First-principles data

When Mo vacancy in Mo (Im-3m) is calculated with r2SCAN (remark: not checked against measurements), the migration activation volume is 0.2 Å3, the ν0 (Vineyard) is 16 THz and the imaginary mode frequency at the transition state (absolute value) is 1.6 THz.
We ran r2SCAN on an Al interstitial (Al_i) in copper dialuminide (I4/mcm) (remark: not checked against measurements; its lowest form is Al on Cu's site plus Cu interstitial) and found that its pressure derivative of the migration enthalpy, ∂Hm/∂p, for hops along c is 4.2 Å3, its attempt frequency ν* along the c axis (Vineyard) is 31 THz and its modulus of the saddle-point imaginary phonon frequency for c-axis migration is 1.9 THz.
We ran r2SCAN on a Si-site vacancy (VSi) in rhodium silicide (Pnma) (remark: not checked against measurements) and found that its migration volume for diffusion along [100] is 4.5 Å3, its Vineyard attempt frequency along a is 3.5 THz and its modulus of the transition state's imaginary vibrational frequency for the jump along the a axis is 2.4 THz.
When substitutional Zr on the Al sublattice paired with a single Al vacancy in zirconium trialuminide (I4/mmm) (D023 structure) is calculated with r2SCAN (remark: not checked against measurements), the activation volume of migration in the basal plane is 0.8 Å3, the Vineyard prefactor of the jump rate, basal-plane hop is 10 THz and the absolute value of the imaginary vibrational frequency at the transition state for diffusion within the basal plane is 4.1 THz.